First-principles data

Q: What does r²SCAN+rVV10 with HSE06 band edges give for antisite B on the As sublattice (BAs) in monoclinic K3BAs2 (C2/c, monoclinic) (growth conditions most conducive to defect formation)?
A: The defect formation energy E^f for a mid-gap Fermi level is 3.04 eV.

Q: What does r²SCAN+rVV10 with HSE06 band edges give for Cd-site In (InCd) in hexagonal cadmium selenide (CdSe) (P6_3mc, hexagonal) (2b site (1/3, 2/3, 0.25), under the growth conditions most favorable for the defect)?
A: The defect formation energy E^f for a mid-gap Fermi level is -0.46 eV.

Task: estimate the r²SCAN+rVV10 with HSE06 band edges result for Si-site P (PSi) in tetragonal silicon diselenide (SiSe2) (I4/mcm, tetragonal) (growth conditions most conducive to defect formation).
Answer: defect formation energy E^f for a mid-gap Fermi level 0.96 eV

Q: What does r²SCAN with HSE06 band edges give for B-site Si (SiB) in orthorhombic magnesium tetraboride (MgB4) (Pnma, orthorhombic) (4c site (0.05, 0.25, 0.65), most favorable growth conditions for this defect) (remark: further charges may be stable)?
A: The defect formation energy E^f for a mid-gap Fermi level is 2.25 eV.